First-principles data

GGA-PBEsol predicts that cubic AlYLaZn (F-43m) has a formation energy of -0.3 eV per atom.

LDA predicts that rhombohedral InMn2SbO6 (R3) (remark: not the ground state; doubtful: it includes the strain energy of another functional's geometry) has a formation energy of -1.6 eV per atom.

BEEF-vdW gives tetragonal ZrScGe (P4/nmm) a formation energy of -0.6 eV per atom.

PET-MAD-S 1.6+D3(BJ) (machine-learned potential) gives trigonal BiKS2 (P-3m1) a formation energy of -1.0 eV per atom.